r2SCAN meta-GGA gives monoclinic Fe2Pd6Au intermetallic (#12) (remark: metallic, and in good metals electrons carry most of the heat) a B/G of 3.31, a longitudinal speed of sound of 4.60 km/s, a shear sound velocity of 2.13 km/s, an average sound velocity of 2.40 km/s, a Debye temp. of 292 K and a κL,min of 0.82 W m-1 K-1.
r2SCAN meta-GGA gives tetragonal Sc4AsTe3 (#139) (remark: metallic, and in good metals electrons carry most of the heat) a B/G of 1.79, a longitudinal speed of sound of 4.71 km/s, a shear sound velocity of 2.66 km/s, an average sound velocity of 2.96 km/s, a Debye temp. of 304 K and a κL,min of 0.66 W m-1 K-1.
r2SCAN+rVV10 predicts that orthorhombic ordered La2Se0.5S2.5 (#71) has a B/G of 2.49, a longitudinal speed of sound of 4.70 km/s, a shear sound velocity of 2.40 km/s, an average sound velocity of 2.69 km/s, a Debye temp. of 262 K and a κL,min of 0.56 W m-1 K-1.
r2SCAN meta-GGA predicts that cubic Y12Cu6Al intermetallic (#204) (remark: metallic, and in good metals electrons carry most of the heat) has a B/G of 1.96, a longitudinal speed of sound of 4.38 km/s, a shear sound velocity of 2.41 km/s, an average sound velocity of 2.69 km/s, a Debye temp. of 273 K and a κL,min of 0.60 W m-1 K-1.
r2SCAN meta-GGA gives La2YIn3 (P4/mmm) (remark: metallic, and in good metals electrons carry most of the heat) a B/G of 2.25, a longitudinal speed of sound of 3.59 km/s, a shear sound velocity of 1.90 km/s, an average sound velocity of 2.12 km/s, a Debye temp. of 204 K and a κL,min of 0.43 W m-1 K-1.
r2SCAN meta-GGA gives orthorhombic Y2SiB3 (#69) (remark: metallic, and in good metals electrons carry most of the heat) a B/G of 1.08, a longitudinal speed of sound of 8.23 km/s, a shear sound velocity of 5.30 km/s, an average sound velocity of 5.82 km/s, a Debye temp. of 724 K and a κL,min of 1.8 W m-1 K-1.
r2SCAN+rVV10 predicts that rhombohedral thallium yttrium sulfide TlYS2 (#166) has a B/G of 1.75, a longitudinal speed of sound of 4.01 km/s, a shear sound velocity of 2.28 km/s, an average sound velocity of 2.54 km/s, a Debye temp. of 256 K and a κL,min of 0.55 W m-1 K-1.
r2SCAN meta-GGA gives hexagonal Mg3PtAl3Sn2 intermetallic (#189) (remark: metallic, and in good metals electrons carry most of the heat) a B/G of 1.98, a longitudinal speed of sound of 4.71 km/s, a shear sound velocity of 2.59 km/s, an average sound velocity of 2.88 km/s, a Debye temp. of 317 K and a κL,min of 0.75 W m-1 K-1.